DFT results

Cd₃Cu₇Ni₅Sc₃ [P6₃mc, No. 186], temperature: 300 | PET-MAD, anharmonic (SCPH), on a structure that the potential relaxed and DFT didn't | lowest static frequency in the superlattice at 300 K by SCPH in a learned potential: 17 cm⁻¹ | static frequency of the softest mode that doubles the cell at 300 K by SCPH in a learned potential: 82 cm⁻¹ | anharmonicity σ, with zero-point motion, at 300 K by SCPH in a learned potential: 0.20 | vibrational free energy at 300 K by SCPH in a learned potential: -20.0 meV per atom | anharmonicity σ, without zero-point motion, at 300 K by SCPH in a learned potential: 0.20